DFT results

* substitutional tungsten (W_Ga) with additional fluorine near the a-Al2O3/a-InGaZnO4 heterointerface, d_int = 0.5 Å (in a-InGaZnO4, from interface #1): DFT (r2SCAN) (remark: one site in one model; includes a wider rearrangement of the stack; not checked against measurements) Eb(F) referenced to F interstitial 6.3 Å inside a-InGaZnO4, bound > 0, EF = EV of a-InGaZnO4 0.46 eV